First-principles data

## α-quartz SiO2 [P3221], Ge on Si's site next to interstitial H, charge -1, atom: O with 1 Si at 1.59 Å and 1 Ge at 1.89 Å, 1.7 Å from the defect
r²SCAN ΔSCF results
remark: such values missed their lab check
O 1s core-level shift relative to the perfect crystal: -2.93 eV
O 1s initial-state CLS vs. defect-free bulk: -2.23 eV
ΔE_B(O 1s) due to final-state effects (vs. the pristine host): -0.70 eV

## InGaZnO4 [P2/m], Mg on Zn's site next to Si on Ga's site, Ga and Zn ordered in rows, charge +1, atom: O with 1 Si at 1.63 Å, 1 Mg at 2.01 Å and 1 Zn at 2.05 Å, 1.6 Å from the defect
r²SCAN ΔSCF results
remark: such values missed their lab check
O 1s binding energy shift with respect to the corresponding site in the pristine bulk: 0.90 eV
O 1s core-level binding energy shift relative to the average over O sites in the perfect crystal: 0.97 eV
O 1s BE shift due to initial-state effects, relative to the same lattice site in the pristine bulk: 0.29 eV
final-state contribution to the O 1s core-level shift relative to the same site in the perfect crystal: 0.61 eV

## TaC–monoclinic HfO₂–TaC junction with all three layers (001)-oriented, O atom (bonded to 3 Hf at 2.04 to 2.14 Å; 4.7 Å into the monoclinic HfO2(001) from the electrode's outer plane) in a stack
LAK ΔSCF on r²SCAN geometries results
remark: atoms' shifts narrowly missed their lab check; one small model of the interface; the shift's zero is unsure by a few tenths of an eV
O 1s XPS chemical shift referenced to the average binding energy of sites 3 to 5.5 Å from the metal in monoclinic HfO₂(001): -0.08 eV

## β-Ga2O3 [C2/m], Te on O's site, charge 0, on the O site with 3 Ga at 1.84 to 1.94 Å, atom: O with 4 Ga at 1.90 to 2.13 Å, 2.9 Å from the defect
PBEsol ΔSCF on r²SCAN geometries results
remark: such values missed their lab check
O 1s binding energy shift with respect to the corresponding site in the pristine bulk: -0.44 eV
O 1s core-level binding energy shift relative to the average over O sites in the perfect crystal: -0.33 eV